Simulation summary

Q: What does r2SCAN+rVV10 give for 2-atom antimony cluster on the (111) surface of silicon, each top Si atom capped by one H (remark: this method missed its lab check; reactions weren't searched for, so a lower one may exist)?
A: The energy of a surface-bond-breaking form relative to the ground-state intact form is -1.60 eV.

Task: estimate the DFT (PBEsol) result for a 4-atom Rh cluster on θ-TaN(0001), with a full layer of NH in the places of the next N (remark: an idealized termination; the same calculation in r2SCAN+rVV10 missed its lab check; reactions weren't searched for, so a lower one may exist).
Answer: energy of a surface-bond-breaking form relative to the ground-state intact form -2.08 eV